{"compound": "4H-silicon carbide", "system": "(Mg_{Si}–B_{C}) defect complex, 4H polytype, charge -1, on the C site with 4 Si at 1.89 Å and the Si site with 4 C at 1.89 to 1.90 Å", "method": "DFT (r2SCAN)", "remark": "such values missed their lab check; the frozen core may make Si's shifts 10 to 20% too large", "Si 2p XPS binding energy shift from the pristine host (initial-state approximation, one atom 2.3 Å away from the defect center) [eV]": -0.71, "Si 2p ΔBE (initial state, defective minus perfect crystal, 2-atom average at 2.4 Å from the defect center) [eV]": -0.72, "Si 2p ΔBE (initial state, defective minus perfect crystal, 2-atom average at 3.3 Å from the defect center) [eV]": -0.59, "Si 2p ΔBE (initial state, defective minus perfect crystal, 2-atom average at 3.8 Å from the defect center) [eV]": -0.55, "Si 2p ΔBE (initial state, defective minus perfect crystal, 2-atom average at 4.0 Å from the defect center) [eV]": -0.51}